{"formula": "amorphous Al2O3 with 7.2 OH/nm²", "case": "reaction [C5HF6O2]* + Mo(CO)6 → [C5HF6O2]Mo(CO)5* + CO at a full inhibitor layer of hexafluoroacetylacetone (enol) (bound by Hhfac + OH* → C5HO2F6* + H2O; 2.7 per nm²), less one molecule per cell,, 1.11 nm² cell", "xc": "ωB97M-V//r2SCAN+rVV10", "remark": "not checked against measurements; one patch of a glass that a learned potential made; the slab has a lower form", "saddle-point energy relative to the isolated reactants [eV]": 0.99, "reaction barrier from the adsorbed state [eV]": 1.59, "ΔE_rxn (separated reactants → adsorbed products) [eV]": 0.94, "reaction energy including product desorption, relative to the separated reactants [eV]": 0.95}